| formula | space group | system | method | remark | result |
|---|---|---|---|---|---|
| paratellurite (TeO₂) | - | (001) in-plane biaxial strain of +1% | SCAN+rVV10 | - | directionally averaged hole effective mass (harmonic mean) 3.197 m0; optical transition energy (median) 6.226 eV; strain energy 0.638 meV per atom; mean in-plane stress (negative in compression) 1.045 GPa |
| monoclinic YAlN₂ | C2/m, monoclinic | - | DFT (r2SCAN) | - | directionally averaged hole effective mass (harmonic mean) 0.481 m0 |
| monoclinic ordered RbSr₀.₅Ca₀.₅As₀.₅P₀.₅ | Pm, monoclinic | uniaxially strained by -1.5% along [100] | DFT (r2SCAN) | - | directionally averaged hole effective mass (harmonic mean) 1.070 m0; strain energy 0.725 meV per atom; uniaxial stress σ (positive in tension) -0.404 GPa |
| CaBi2O6 | P-31m | -1% biaxial strain in the (10-10) plane | DFT (r2SCAN) | doubtful | directionally averaged hole effective mass (harmonic mean) 3.527 m0 |
| orthorhombic ordered K₂CuAs₀.₅Sb₀.₅ | Amm2, orthorhombic | - | DFT-PBEsol | doubtful | directionally averaged hole effective mass (harmonic mean) 1.565 m0 |
| triclinic C₁₈H₁₅ClF₃NO | P1, triclinic | - | rVV10 | doubtful: the cell isn't fully relaxed | directionally averaged hole effective mass (harmonic mean) 4.879 m0; shear modulus (VRH average) 5.25 GPa; isotropic Young's modulus in the Voigt–Reuss–Hill (VRH) scheme 13.94 GPa; Poisson's ratio (Voigt–Reuss–Hill average) 0.329 |
| trigonal CsAlAsH | P3m1, trigonal | (0001) in-plane biaxial strain of +0.8% | hybrid DFT (HSE06) | doubtful | directionally averaged hole effective mass (harmonic mean) 0.386 m0 |
| tetragonal ordered Ba₀.₅Sr₀.₅Se₀.₇₅Te₀.₂₅ | I4/mmm, tetragonal | P = 4 GPa | DFT (LDA) | - | directionally averaged hole effective mass (harmonic mean) 0.354 m0 |
| rhombohedral CeNF | R3̄m, rhombohedral | lattice parameters set to ThNF values | DFT (r2SCAN) | - | directionally averaged hole effective mass (harmonic mean) 1.563 m0; shear modulus (VRH average) 43.19 GPa; isotropic Young's modulus in the Voigt–Reuss–Hill (VRH) scheme 105.6 GPa; second-order elastic constant C11 142.4 GPa; second-order elastic constant C12 46.01 GPa |
| trigonal Pd₃Nb₂S₈ | P3̄m1, trigonal | - | r2SCAN+SOC | doubtful | directionally averaged hole effective mass (harmonic mean) 2.737 m0 |
| monoclinic In₅AlP₆ | Pm, monoclinic | - | vdW-DF | - | directionally averaged hole effective mass (harmonic mean) 0.202 m0 |
| cubic Cs₂NaNF₆ | Fm3̄m, cubic | P = 9 GPa | SCAN+rVV10 | - | directionally averaged hole effective mass (harmonic mean) 6.640 m0 |